optB88-vdW//rev-vdW-DF2 run on the reaction Al(C2H5)(acac)* → Al(C2H5)* + acac* on Al/Co-terminated CoAl(110), acac: acetylacetonate (remark: the same calculation in rev-vdW-DF2 missed its lab check; the program warned about an electronic state; the saddle has no imaginary mode on a rigid slab; DFT didn't follow the whole path) finished: E_TS − E_IS, with the adsorbed reactant as initial state = 0.87 eV
r²SCAN+rVV10//rev-vdW-DF2 run on the reaction HBr* → Br* + H* on Si-terminated hexagonal MoSi2(10-11) (remark: the same calculation in rev-vdW-DF2 missed its lab check) finished: E_TS − E_IS, with the adsorbed reactant as initial state = 0.05 eV, saddle-point energy with respect to the gaseous reactant = -0.24 eV